DFT results

CrIrCo₂(010) surface [Cmcm], t_film = 8.8 Å | DFT-PBEsol (remark: doubtful) | average nearest-neighbor distance ⟨d_NN⟩ 2.439 angstrom | film thickness t from the outermost nuclear positions 7.190 angstrom | minimum nearest-neighbour distance 2.416 angstrom
Hf₃Zr₃MnSn₂ [P6̄2m] | DFT-r2SCAN | lattice parameter along the a axis 7.906 angstrom | lattice parameter c 3.517 angstrom
Ti₃Co₄Ag [C2/m] | DFT-PBEsol | lattice parameter along the a axis 7.174 angstrom | b-axis lattice constant 4.149 angstrom | lattice parameter c 7.184 angstrom | ρ 8.017 g/cm³ | average nearest-neighbor distance ⟨d_NN⟩ 2.439 angstrom | average distance between Ti and its 8 nearest neighbours 2.520 angstrom
Co₄NiAl₃ [Cmmm] | DFT-PBEsol | average distance between Ni and its 8 nearest neighbours 2.429 angstrom
Hf₃NbCN₂(100) surface [I4mm], t_film = 9.0 Å | MACE-MPA-0 (machine-learned potential) | surface energy γ 1.69 J/m2
YAgSe₂(100) surface [P4̄2₁m], t_film = 9.9 Å | r2SCAN+rVV10 | E_vac − E_VBM 6.24 eV
Cr₃N₂(0001) surface [R3̄c], t_film = 4.7 Å | DFT-PBEsol | workfunction 5.61 eV
Sc₂RuSn(110) surface [P4/mmm], t_film = 4.5 Å | DFT-PBEsol | DOS within ~0.2 eV of E_F 0.715 states/eV per atom
ScPd₇As₂(100) surface [I4/mmm], t_film = 4.0 Å | HISS | calculated bandgap energy 0.00 eV
NbRu₂Al [P4/mmm] | DFT-r2SCAN | DOS within ~0.2 eV of E_F 0.291 states/eV per atom | average electron speed at the Fermi level 4.662 10⁵ m/s
L12 FePd₃, Ru_Fe, 1 out of 8 | DFT-PBEsol | lattice parameter along the a axis 3.833 angstrom | average distance from the impurity site to the 12 nearest atoms 2.721 angstrom | ΔV_atom/V_atom 0.544 %
LiCdInSe₃(010) surface [Cm], t_film = 8.4 Å | DFT-HSE06 | surface energy γ 0.34 J/m2
Zr₃TiO [Pm3̄m], V_O⁰, 35-site supercell, all Δμ = 0 relative to the elemental phases | SevenNet-l3i5 (machine-learned potential) | ΔE_f 3.90 eV
BiTeSe₄ [P2/m], 2D slab, 2L | rVV10 | cleavage energy 0.47 J/m2
Mg₄GaSn [P4/mmm] | SevenNet-l3i5 (machine-learned potential) | Hill shear modulus 15.59 GPa | Young's modulus E in the Hill approximation 41.89 GPa | elastic constant C11 66.88 GPa | elastic constant C12 27.94 GPa | elastic constant C13 36.87 GPa | elastic constant C33 64.19 GPa
ordered MgS₀.₅Se₀.₅(010) surface [Pmmn], t_film = 21.3 Å | optB86b-vdW | conduction band minimum below the vacuum level 3.14 eV
RbBiF₆ [R3̄], Oᵢ⁰, 24-site supercell, all Δμ = 0 relative to the elemental phases | SevenNet-l3i5+D3(BJ) (machine-learned potential) | ΔE_f 2.03 eV
CaHgO₂(112̄0) surface [P6₃/mmc], t_film = 8.9 Å | DFT-HSE06 | E_vac − E_VBM 5.56 eV
Rb2MgHF3 [Immm], (100) surface, 8.1 Å film | DFT (LDA) | E_vac − E_VBM 4.58 eV
HgTl, (110) surface slab, thickness of about 11 Å, with substitution of the outermost Hg by Zn | PBEsol+D3(BJ) | DOS within ~0.2 eV of E_F 0.465 states/eV per atom
PtNb₂S₄Se₂ [C2/m], 2D slab, 1 ML | SOGGA (remark: doubtful: it includes the strain energy of another functional's geometry) | formation energy per atom -0.83 eV/atom
K₄Zn₂PbSn [Amm2] | PET-OMAD-S (machine-learned potential) | formation energy per atom -0.14 eV/atom
Mg₂Hf₂Zn₃Cd [Fmmm] | GAM | DOS within ~0.4 eV of E_F 0.414 states/eV per atom | alloy formation enthalpy from the P4/mmm parent compounds MgHfZn₂ and MgHfCd₂ 25.94 meV atom⁻¹
CaMg₂Rh [Cmcm], V_Mg⁰, 32 atoms per supercell | DFT-HSE06 | DOS within ~0.4 eV of E_F 0.393 states/eV per atom